Calculated properties

Within HISS, NbAu (P4/mmm) is found to have a calculated band-gap energy of 0.0 eV.
Within DFT-PBEsol, IrPt2Al4 (C2/m) is found to have a calculated band-gap energy of 0.0 eV.
Cu2ZnGeS2Te2 (C2) was studied in DFT (r2SCAN), where its calculated band-gap energy equals 0.4 eV.
C₅H₅BrClN (Pca2₁) (at 2 GPa) was studied in HSE06+D3(BJ) (remark: doubtful: the cell isn't fully relaxed), where its calculated band-gap energy equals 4.0 eV.
Ti₄RuFe₃ (I4/mmm) ((001) biaxial strain, ε = -1.5%) was studied in DFT (r2SCAN), where its calculated band-gap energy equals 0.0 eV.
Within HSE12s, PdAuIn₂ (P3̄m1) is found to have a calculated band-gap energy of 0.0 eV.
Within DFT (r2SCAN), ZrTiIr₆ (Fm3̄m) (-1.6% axial strain in the [001] direction) is found to have a calculated band-gap energy of 0.0 eV.
Within mBEEF, Ru₅Al₃ (Cmmm) is found to have a calculated band-gap energy of 0.0 eV.
NbFeGa₅ (P4/mmm) (with the lattice vectors of ZrFeGa₅) was studied in SOGGA, where its calculated band-gap energy equals 0.0 eV.
Within DFT (r2SCAN), MoCo₄Al₅ (P4/mmm) ((100) biaxial strain, ε = -1%) is found to have a calculated band-gap energy of 0.0 eV.
SrCuNiP₂ (F222) (F222 site ordering) was studied in DFT (r2SCAN), where its calculated band-gap energy equals 0.0 eV.
Co₆TiSi₄ (P6̄m2) (at 8 GPa) was studied in DFT (LDA), where its calculated band-gap energy equals 0.0 eV.
Sc₄IrCu₃ (I4/mmm) (I4/mmm configuration, 50% heteroatomic pairs) was studied in HISS, where its calculated band-gap energy equals 0.0 eV.
Within AM05, SnSi₄Ge₄C (Cm) ((100) biaxial strain, ε = +2.25%) is found to have a calculated band-gap energy of 0.0 eV.
Ca₂CoO₃ (C2/m) was studied in PBEsol+DMFT (remark: not the ground state), where its calculated band-gap energy equals 4.1 eV.
Pb4SnS2Se3 (R-3m) was studied in LAK, where its calculated band-gap energy equals 0.7 eV.